Formula & Case & Method & Remark & Result \\
\hline
the gas-phase oxidative addition WCp2 + HF → WHCp2F & - & PBE0-D3(BJ)//ωB97X-D3(BJ) & the same calculation in ωB97M-V missed its lab check on activation energies; strong spin-orbit coupling is left out & enthalpy barrier at 298 K with respect to the free reactants on the triplet potential energy surface 59.7 kJ/mol \\
gas-phase formation of SiHBrI$_{2}$ and BHBr$_{2}$ from SiH$_{2}$I$_{2}$ and BBr$_{3}$ via ligand exchange & - & r2SCAN-D4//ωB97X-D3(BJ) & not checked against measurements & activation enthalpy at 298 K relative to the separated reactants on the singlet surface 69.5 kJ/mol \\
protolytic elimination of H$_{2}$ from SiHI$_{2}$NH$_{2}$ + NH$_{3}$ to form SiI$_{2}$(NH$_{2}$)$_{2}$ in the gas phase & - & PW6B95-D3(BJ)//ωB97X-D3(BJ) & the same calculation in ωB97M-V missed its lab check on activation energies & activation enthalpy at 298 K relative to the separated reactants on the singlet surface 122.1 kJ/mol \\
the gas-phase abstraction Rh(EtCp)(CO)2 + H → Rh(cyclo[C(CHCH3)CHCHCHCH])(CO)2 + H2 & - & PW6B95-D3(BJ)//ωB97X-D3(BJ) & the same calculation in ωB97M-V missed its lab check on activation energies & enthalpy barrier at 298 K with respect to the free reactants on the doublet potential energy surface 11.9 kJ/mol \\
the gas-phase protolysis SiCl(CH3)2(N(CH3)2) + HCl → SiCl2(CH3)(N(CH3)2) + CH4 & - & PW6B95-D3(BJ)//ωB97X-D3(BJ) & the same calculation in ωB97M-V missed its lab check on activation energies & activation enthalpy at 298 K relative to the separated reactants on the singlet surface 143.2 kJ/mol \\
gas-phase ligand exchange Ti(N(CH3)2)3Cp + AlCl3 → Ti(N(CH3)2)2CpCl + Al(N(CH3)2)Cl2 & - & ωB97M-V//ωB97X-D3(BJ) & not checked against measurements; the saddle lies below the separated products & activation enthalpy at 298 K relative to the separated reactants on the singlet surface -130.2 kJ/mol \\
the gas-phase oxidative addition RuCl2(CO)2 + H2O → RuH(OH)Cl2(CO)2 & - & ωB97M-V//ωB97X-D3(BJ) & this method missed its lab check on activation energies & activation enthalpy at 298 K relative to the separated reactants on the singlet surface 123.4 kJ/mol \\
the gas-phase protolysis NbF5 + CH3CH2OH → Nb(CH3CH2O)F4 + HF & - & PW6B95-D3(BJ)//ωB97X-D3(BJ) & the same calculation in ωB97M-V missed its lab check on activation energies; the saddle lies below the separated products & activation enthalpy at 298 K relative to the separated reactants on the singlet surface -4.7 kJ/mol \\
the gas-phase ligand exchange WO2Cl2 + SiH2I2 → WO2ClI + SiH2ClI & - & ωB97M-V//ωB97X-D3(BJ) & not checked against measurements & activation enthalpy at 298 K relative to the separated reactants on the singlet surface 93.9 kJ/mol \\
gas-phase oxidative addition Cu(acac) + N2H4 → Cu(acac)(NH2)2 & acac: acetylacetonate & PBE0-D3(BJ)//ωB97X-D3(BJ) & the same calculation in ωB97M-V missed its lab check on activation energies; spin-contaminated & activation enthalpy at 298 K relative to the separated reactants on the singlet surface 31.9 kJ/mol \\
the gas-phase reaction Hf(N(CH3)2)3Cp + cyclo[CH2SiH2CH2SiH2] → Hf(CH2SiH2CH2SiH2(cyclo[CHCHCHCHCH]))(N(CH3)2)3 & second reactant: a molecular model of a carbosilane ring of two Si; surface modeled: a low-k organosilicate & PBE0-D3(BJ)//ωB97X-D3(BJ) & not checked against measurements; another of the model's groups binds in the highest saddle, which may lie too low & activation enthalpy at 298 K relative to the separated reactants on the singlet surface 180.6 kJ/mol \\
the gas-phase oxidative addition TaHCp2 + NH3 → TaH2(NH2)Cp2 & - & PW6B95-D3(BJ)//ωB97X-D3(BJ) & the same calculation in ωB97M-V missed its lab check on activation energies; strong spin-orbit coupling is left out & enthalpy barrier at 298 K with respect to the free reactants on the triplet potential energy surface 122.1 kJ/mol \\
gas-phase formation of B(CH$_{2}$CH$_{3}$)$_{3}$ and Zn(C$_{2}$H$_{5}$)Cl from BCl(CH$_{2}$CH$_{3}$)$_{2}$ and Zn(C$_{2}$H$_{5}$)$_{2}$ via ligand exchange & - & ωB97M-V//ωB97X-D3(BJ) & not checked against measurements & activation enthalpy at 298 K relative to the separated reactants on the singlet surface 2.3 kJ/mol \\
the gas-phase oxidative addition IrCl3 + HI → IrHCl3I & - & PBE0-D3(BJ)//ωB97X-D3(BJ) & the same calculation in ωB97M-V missed its lab check on activation energies; strong spin-orbit coupling is left out & enthalpy barrier at 298 K with respect to the free reactants on the triplet potential energy surface -46.0 kJ/mol \\
gas-phase silylation reaction SiBr$_{4}$ + SiHCl$_{3}$ → SiBr$_{3}$SiCl$_{3}$ + HBr & - & CCSD(T)//ωB97X-D3(BJ) & not checked against measurements; its basis overbinds saddles with such heavy atoms, so the barrier is probably too low & activation enthalpy at 298 K relative to the separated reactants on the singlet surface 286.0 kJ/mol \\
gas-phase oxidative addition Pt(CH3)2(cod) + HF → PtH(CH3)2(cod)F & cod: 1,5-cyclooctadiene & r2SCAN-D4//ωB97X-D3(BJ) & the same calculation in ωB97M-V missed its lab check on activation energies; a far lower saddle may exist & activation enthalpy at 298 K relative to the separated reactants on the singlet surface 153.3 kJ/mol \\
vapor-phase oxidative addition (OA) step Co(CO)$_{3}$ + CH$_{3}$OH → CoH(CH$_{3}$O)(CO)$_{3}$ & - & PBE0-D3(BJ)//ωB97X-D3(BJ) & the same calculation in ωB97M-V missed its lab check on activation energies & enthalpy barrier at 298 K with respect to the free reactants on the doublet potential energy surface 96.9 kJ/mol \\
the gas-phase oxygen transfer Rh(acac)(cod) + N2O → RhO(acac)(cod) + N2 & acac: acetylacetonate, cod: 1,5-cyclooctadiene & r2SCAN-D4//ωB97X-D3(BJ) & the same calculation in ωB97M-V missed its lab check on activation energies; spin-contaminated; a far lower saddle may exist & activation enthalpy at 298 K relative to the separated reactants on the singlet surface 134.7 kJ/mol \\
gas-phase formation of MoH(O)$_{2}$Cl and GeH$_{3}$Cl from MoO$_{2}$Cl$_{2}$ and GeH$_{4}$ via ligand exchange & - & PW6B95-D3(BJ)//ωB97X-D3(BJ) & not checked against measurements & activation enthalpy at 298 K relative to the separated reactants on the singlet surface 115.2 kJ/mol \\
protolytic elimination of CH$_{4}$ from B(CH$_{3}$)$_{3}$ + HI to form BI(CH$_{3}$)$_{2}$ in the gas phase & - & PBE0-D3(BJ)//ωB97X-D3(BJ) & the same calculation in ωB97M-V missed its lab check on activation energies & activation enthalpy at 298 K relative to the separated reactants on the singlet surface 46.8 kJ/mol \\
gas-phase conversion of Ru(dmbd)(CO)$_{2}$ into RuH(dmbd)F(CO)$_{2}$ through oxidative addition of HF & dmbd: 2,3-dimethylbutadiene & PW6B95-D3(BJ)//ωB97X-D3(BJ) & the same calculation in ωB97M-V missed its lab check on activation energies; part of the path wasn't followed, so the barrier may be higher & activation enthalpy at 298 K relative to the separated reactants on the singlet surface 81.3 kJ/mol \\
gas-phase abstraction Sc(MeCp)3 + OH → Sc(cyclo[C(CH2)CHCHCHCH])(MeCp)2 + H2O & - & r2SCAN-D4//ωB97X-D3(BJ) & the same calculation in ωB97M-V missed its lab check on activation energies; the saddle lies below the separated products & enthalpy barrier at 298 K with respect to the free reactants on the doublet potential energy surface -203.1 kJ/mol \\
gas-phase formation of GaH$_{2}$F and SiH$_{3}$F from GaHF$_{2}$ and SiH$_{4}$ via ligand exchange & - & ωB97M-V//ωB97X-D3(BJ) & not checked against measurements & activation enthalpy at 298 K relative to the separated reactants on the singlet surface 20.1 kJ/mol \\
the gas-phase protolysis MoCl4 + HBr → MoBrCl3 + HCl & - & PBE0-D3(BJ)//ωB97X-D3(BJ) & the same calculation in ωB97M-V missed its lab check on activation energies & enthalpy barrier at 298 K with respect to the free reactants on the triplet potential energy surface 45.9 kJ/mol \\